Computed values

| Compound | Symmetry | Case | Functional | Remark | Surface energy σ [J/m²] |
|---|---|---|---|---|---|
| ordered PdGe0.5Si0.5 (100) surface | Pmn2_1 | 6.9 Å film | PET-OMat-S (machine-learned potential) | - | 1.06 |
| CsNiCl3 (11-20) surface | P6_3/mmc | 14.2 Å film | MACE-MPA-0+D3(BJ) (machine-learned potential) | - | 0.34 |
| ordered Hg0.8Zn0.2Te (11-20) surface | R3m | 9.1 Å film | DFT-LDA | doubtful: it includes the strain energy of another functional's geometry | 0.26 |
| rock-salt InN (110) surface | Fm-3m | 10.0 Å film | DFT (PBE) | - | 1.39 |